Computed values

low-density a-InGaZnO4 model with ρ = 4.75 g·cm⁻³, O atom (bonded to 1 Ga and 2 Zn at 1.77 to 1.90 Å), quenched structure 3, no defects / HSE06 on r2SCAN geometries (remark: such values missed their lab check; a learned potential made the glass) / ¹⁷O quadrupolar coupling constant C_Q: 4.93 MHz